Simulation summary

an O vacancy with added N near the interface of monoclinic HfO2(001) on amorphous SiO2 (0.5 Å into the monoclinic HfO2 from interface 2) was studied in HISS (remark: one site in one model; includes a wider rearrangement of the stack; not checked against measurements), where its passivation reaction energy (negative if exothermic) exchanging atoms with N2 molecules (Fermi level at mid-gap of monoclinic HfO2) equals -0.45 eV and its passivation reaction energy (negative if exothermic) from NH3, releasing 3/2 H2 (Fermi level at mid-gap of monoclinic HfO2) equals 0.78 eV.